the reaction Mo(CH2CHCH2)4* + O* → Mo(CH2CHCH2)3(CH2CHCH)* + OH* on Mo(110) precovered with 9.1 O per nm², 1.75 nm² cell
functional: optB88-vdW//rev-vdW-DF2
remark: the same calculation in rev-vdW-DF2 missed its lab check on clean surfaces' barriers; it binds differently on the clean surface; the clean surface's cell may differ in width
ΔΔE_TS (covered − clean, each vs. gas phase): 1.64 eV